Simulation summary

Crystal  Symmetry  Case  Method  Remark  Highest Γ-point phonon frequency [cm^-1]
Ni3 Pd1  P-6m2, #187  -  PET-OMat-S (machine-learned potential)  without LO-TO splitting  277
S1 Te1 W1  P-3m1, #164  ε_biax = -2.25% in the (0001) plane  PBE+D3(BJ)  without LO-TO splitting  411